## NiPd$_4$Fe$_3$ [C2/m], Co-for-Pd substitution ($\mathrm{Co_{Pd}}$), substituted fraction x = 1/16
PBEsol results
N(E) within ~0.4 eV of E$_F$: 0.839 states/eV per atom
degree of spin polarisation around E$_F$: -56.46 %
total spin magnetic moment of the cell: 44.95 μ_B
max. atomic spin moment m$_s$: 3.146 μ_B